Simulation summary

CuAsTe<sub>2</sub> [Pnma, orthorhombic] / r2SCAN+rVV10 / 5s orbital population per Te atom (occupied states): 1.8 / VBM-referenced center of mass of the occupied Te 5s partial DOS: -11.62 eV / 5p orbital population per Te atom (occupied states): 4.3 / VBM-referenced center of mass of the occupied Te 5p partial DOS: -3.28 eV